Calculated properties

Ca3AsClBr2 (space group P4/mmm, #123) | WC | calculated band-gap energy: 1.6 eV
Ti4S5Te3 (space group P3m1, #156), +2.4% uniaxial strain parallel to [11-20] | r2SCAN+D3(BJ) | mean atomic volume: 23 Å3/atom